Simulation summary

hydrogenated amorphous silicon carbonitride (SiCN:H) with 39% H (modelled as Si36N22C28H54), reaction Si-N + CH3OH → Si-OCH3 + H-N of one molecule with one Si-N bond, at one 1.72 Å bond picked as typical, with the attacked Si bonded to 2 N and 2 C, and the leaving N to 3 Si at angles of 113° and 121° to the bond, with the molecule beside it, before it reacts; r²SCAN+rVV10 (remark: the glass is a bond-switching model); Si–N distance (attacked atom to leaving atom) 1.72 angstrom; Si(attacked)–O(molecule) distance 5.50 angstrom; O–H distance (O from the molecule, H the transferred atom) 0.97 angstrom; N(leaving)–H(transferred) distance 5.65 angstrom